## bare Al(111), surface Al atom (bonded to 9 Al, and to Cl of the adsorbate; 0.2 Å above the adsorbate-free surface's top heavy atom; one of 2 alike) beside intact adsorbed AlCl3, coverage 0.91 per nm²
r2SCAN+rVV10 results
shortest bond length Al-Al: 2.81 Å
longest bond length Al-Al: 2.98 Å
bond length Al-Cl (to the adsorbate): 2.53 Å